Computed values

1. low-density amorphous structure of InGaZnO4 at 5.53 grams per cubic centimetre, In atom (bonded to 5 O; to 6 O without the defect; 2.52 Å from the defect) at an O vacancy (charge 0; the missing O was bonded to 4 In; nearest metals In at 2.0 Å, In at 2.1 Å, In at 2.5 Å, In at 2.5 Å and Ga at 3.5 Å): r2SCAN (remark: such values missed their lab check, which had only other elements; a learned potential made the glass) ¹¹⁵In C_Q 240 MHz, electric-field-gradient (EFG) asymmetry η 0.71